Computed values

Cu(111) with Au in a quarter of its top layer; r²SCAN+rVV10 (remark: the added element's arrangement is assumed); d-band centroid of outermost-layer Au measured from the Fermi level: -4.49 eV; d-band centroid of outermost-layer Cu measured from the Fermi level: -2.69 eV
Ir(111) with Au in a quarter of its top layer; r²SCAN+rVV10 (remark: the added element's arrangement is assumed); d-band centroid of outermost-layer Au measured from the Fermi level: -4.14 eV; d-band centroid of outermost-layer Ir measured from the Fermi level: -2.20 eV
Au(111) under 3% of biaxial compression; r²SCAN+rVV10; d-band centroid of outermost-layer Au measured from the Fermi level: -3.70 eV
Co(0001) with 1/4 ML of substitutional Au in the topmost layer; RPBE (remark: the added element's arrangement is assumed); d-band centroid of outermost-layer Au measured from the Fermi level: -3.99 eV; d-band centroid of outermost-layer Co measured from the Fermi level: -1.41 eV
Ru(0001) with 1/4 ML of substitutional Au in the topmost layer; r²SCAN+rVV10 (remark: the slab's magnetism may be an artefact; the added element's arrangement is assumed); d-band centroid of outermost-layer Au measured from the Fermi level: -4.36 eV; d-band centroid of outermost-layer Ru measured from the Fermi level: -1.57 eV